Calculated properties

Task: estimate the revTPSS result for TiTa3 (R-3m) (using the TiMo3 cell parameters).
Answer: DOS within ~0.2 eV of EF 1.359 states/eV per atom and average vF 4.563 10⁵ m/s